Computed values

DFT (LDA) gives orthorhombic HfPtAu₇ [Imm2, No. 44] (remark: doubtful: it includes the strain energy of another functional's geometry) a formation energy of -0.2 eV atom⁻¹. MACE-MPA-0 (machine-learned potential) predicts that LaIrCoSi2 [I-4m2] has a formation energy of -0.9 eV atom⁻¹. DFT (PBEsol) predicts that BaSrCo2O6 [P4/mmm] (started as P4/mmm) has a formation energy of -1.7 eV atom⁻¹. DFT (PBEsol) predicts that tetragonal CaTl₂Po₄ [I4/mmm, No. 139] has a formation energy of -0.4 eV atom⁻¹. DFT (PBEsol) gives tetragonal FePd₂Ga [P4/mmm, No. 123] a formation energy of -0.3 eV atom⁻¹. DFT (LDA) gives TaPt6Ga [P4/mmm] a formation energy of -0.6 eV atom⁻¹. r2SCAN+rVV10 gives orthorhombic PbGe₂Si₅ [Pmm2, No. 25] a formation energy of 0.2 eV atom⁻¹. DFT (r2SCAN) predicts that tetragonal Y₂Ge₂O₇ has a formation energy of -2.9 eV atom⁻¹. SevenNet-l3i5 (machine-learned potential) gives a nanosheet of MgC₁₂ a formation energy of 0.0 eV atom⁻¹. SOGGA11 predicts that RbAgC2 [P4/mmm] (remark: doubtful: it relaxed to a cell whose proportions differ from the given one's by over 8%) has a formation energy of 0.3 eV atom⁻¹. DFT (PBEsol) predicts that rhombohedral Sc₄AgHg₂In [R3̄m, No. 166] has a formation energy of -0.5 eV atom⁻¹. MACE-MPA-0 (machine-learned potential) gives CrPb [P21] (remark: doubtful) a formation energy of 0.7 eV atom⁻¹. DFT (PBEsol) gives orthorhombic PbSn₂HgS₄ [Cmmm, No. 65] a formation energy of -0.4 eV atom⁻¹. DFT (PBEsol) gives BaCaRuAlO6 [F-43m] (remark: not the ground state) a formation energy of -2.3 eV atom⁻¹. PET-OMat-S+D3(BJ) (machine-learned potential) predicts that cubic ZrMnRhGe [F4̄3m, No. 216] has a formation energy of -0.5 eV atom⁻¹. BEEF-vdW predicts that trigonal MgHg₂SSe₂ [P3m1, No. 156] has a formation energy of -0.4 eV atom⁻¹.